r²SCAN+SOC gives a neutral V_Ag center in LaAgGa₆ [P4/mmm] (supercell of 32 atoms) an average DOS within approximately ±0.4 eV of the Fermi level of 0.278 states/eV per atom.